formula & system & theory & remark & result \\
\hline
TiN(001)/a-ZrO2/TiN(001) stack with 5.2 extra O atoms per nm² & interstitial H (2.0 Å into the amorphous ZrO2 from the electrode's outer plane; nearest its centre are H at 0.0 Å, O at 1.0 Å and O at 2.0 Å) in a stack & PBEsol on r²SCAN geometries & atoms' shifts narrowly missed their lab check; one small model of the interface & initial-state shift in the 1s binding energy of one nitrogen atom caused by the defect centered 3.1 Å away 0.04 eV; initial-state shift in the 1s binding energy of one oxygen atom caused by the defect centered 3.2 Å away 0.02 eV; initial-state shift in the 1s binding energy of one nitrogen atom caused by the defect centered 3.3 Å away 0.04 eV; initial-state shift in the 3d binding energy of one zirconium atom caused by the defect centered 3.3 Å away 0.05 eV \\
Si3N4 on the polar faces of GaN & N vacancy (charge -1; 3.4 Å into the amorphous Si3N4 from the interface at the Ga face (0001) of GaN; nearest its centre are Si at 1.3 Å, Si at 1.7 Å and Si at 1.8 Å) in a stack & PBEsol on HSE06 geometries & atoms' shifts narrowly missed their lab check; one small model of the interface & initial-state N 1s core-electron binding energy shift (ΔCEBE) induced by the defect on one atom lying 2.8 Å from its centre, the higher in value of 2 classes at that radius -0.25 eV; initial-state shift in the 1s binding energy of one nitrogen atom caused by the defect centered 2.9 Å away -0.64 eV; initial-state shift in the 1s binding energy of one nitrogen atom caused by the defect centered 3.1 Å away -0.34 eV; initial-state shift in the 2p binding energy of one silicon atom caused by the defect centered 3.2 Å away -0.33 eV; initial-state shift in the 1s binding energy of one nitrogen atom caused by the defect centered 3.3 Å away -0.73 eV; initial-state ΔBE(Si 2p) due to the defect (single atom, lower ΔBE of 2 site types 3.5 Å from defect center) -0.56 eV \\
SiO2/Si3N4 & N vacancy (charge -3; 6.2 Å into the amorphous Si3N4 from the interface; nearest its centre are Si at 1.4 Å, Si at 1.7 Å and Si at 1.8 Å) in a stack & PBEsol on HSE06 geometries & atoms' shifts narrowly missed their lab check; one small model of the interface; not converged with the cell's size & initial-state shift in the 1s binding energy of one nitrogen atom caused by the defect centered 3.3 Å away -0.89 eV; initial-state shift in the 2p binding energy of one silicon atom caused by the defect centered 3.4 Å away -1.91 eV; initial-state shift in the 1s binding energy of one nitrogen atom caused by the defect centered 3.4 Å away -1.50 eV; initial-state shift in the 2p binding energy of one silicon atom caused by the defect centered 3.5 Å away -0.97 eV \\
junction of amorphous HfO2 and amorphous SiO2 between TiN(001) slabs with its oxygen content raised by 1.7 atoms per square nanometer & Ti vacancy (in the electrode's outer plane against the amorphous HfO2; nearest its centre are N at 2.1 Å, N at 2.2 Å and N at 2.2 Å) in a stack & PBEsol on r²SCAN geometries & atoms' shifts narrowly missed their lab check; one small model of the interface; the stack has a lower, rebuilt form & initial-state shift in the 1s binding energy of one nitrogen atom caused by the defect centered 2.1 Å away -0.54 eV; change in N 1s binding energy on introducing the defect (initial-state model, 2-atom average for the lower-valued of 2 kinds of site 2.2 Å from the defect centre) -0.58 eV; initial-state N 1s core-electron binding energy shift (ΔCEBE) induced by the defect on one atom lying 2.2 Å from its centre, the higher in value of 2 classes at that radius -0.49 eV; initial-state shift in the 1s binding energy of one nitrogen atom caused by the defect centered 2.3 Å away -0.50 eV; initial-state shift in the 1s binding energy of one oxygen atom caused by the defect centered 2.7 Å away -0.36 eV; defect-induced initial-state Ti 2p binding-energy shift averaged over 3 atoms 2.8 Å from the defect center 0.09 eV \\
Si(111)–Si3N4 interface & N vacancy (charge +1; 3.6 Å into the amorphous Si3N4 from the interface; nearest its centre are Si at 1.2 Å, Si at 1.4 Å and N at 2.1 Å) in a stack & PBEsol on HSE06 geometries & atoms' shifts narrowly missed their lab check; one small model of the interface; atoms move off their sites & defect-induced initial-state N 1s binding-energy shift for one atom 2.6 Å from the defect center (highest value among 3 site types at that distance) 0.32 eV; initial-state shift in the 1s binding energy of one nitrogen atom caused by the defect centered 2.7 Å away 0.41 eV; initial-state ΔBE(N 1s) due to the defect (single atom, lower ΔBE of 2 site types 2.9 Å from defect center) 0.33 eV; initial-state N 1s core-electron binding energy shift (ΔCEBE) induced by the defect on one atom lying 2.9 Å from its centre, the higher in value of 2 classes at that radius 0.97 eV; initial-state shift in the 2p binding energy of one silicon atom caused by the defect centered 3.0 Å away -0.14 eV; initial-state ΔBE(Si 2p) due to the defect (single atom, lower ΔBE of 2 site types 3.2 Å from defect center) -0.15 eV \\